{"compound": "amorphous InGaZnO₄", "system": "Ga atom (bonded to 5 O; 3.75 Å from the defect) at an O vacancy (charge +2; the missing O was bonded to 1 In, 1 Ga and 1 Zn; nearest metals In at 1.7 Å, Zn at 2.1 Å, Zn at 3.0 Å, Ga at 3.1 Å and Ga at 3.4 Å)", "method": "r²SCAN", "remark": "such values missed their lab check; a learned potential made the glass; includes a lasting rearrangement of the glass", "quadrupole coupling C_Q of ⁷¹Ga [MHz]": -24.8, "field-gradient asymmetry η": 0.43}